Simulation summary

We ran r²SCAN+SOC on the (110) surface of TiTaNbIr (space group F-43m) (11.2 Å film) and found that its work function is 4.46 eV.